{"formula": "Sn15GeS32", "sg": "R-3m", "xc": "r2SCANh", "calculated band gap [eV]": 2.0}
{"formula": "rock-salt europium(II) oxide", "xc": "r2SCAN+rVV10", "calculated band gap [eV]": 0.0, "lab value": "optical gap 1.1 eV (rocksalt, 4f-5d absorption edge)"}
{"formula": "Bi2MgS4", "sg": "R-3m", "xc": "HSE06+D3", "calculated band gap [eV]": 1.6}
{"formula": "CaBi2Ta2O9 (calcium bismuth tantalate)", "sg": "Cmc2_1", "case": "start: r²SCAN", "xc": "GW (G0W0@r2SCAN)", "calculated band gap [eV]": 4.7}
{"formula": "Sr8As5I", "sg": "I-4", "xc": "DD-r2SCANH with spin-orbit coupling", "calculated band gap [eV]": 2.5}
{"formula": "Sr2GdMoO6", "sg": "P2_1/c", "xc": "HSE06", "calculated band gap [eV]": 1.1}
{"formula": "wurtzite magnesium telluride", "case": "start: r²SCAN", "xc": "GW (G0W0@r2SCAN)", "calculated band gap [eV]": 4.1, "lab value": "band gap 3.49 eV (β, wurtzite, direct)"}
{"formula": "Mg8Sn8BiSb15", "sg": "C2", "xc": "HSEsol", "calculated band gap [eV]": 1.0}